Computed values

SiGe3N4O2 (P1), +3% biaxial strain in the (001) plane; HSE06; largest N–ligand distance in the first coordination shell: 1.853 angstrom; perpendicular strain ε_⊥ along the (001) normal: -1.848 %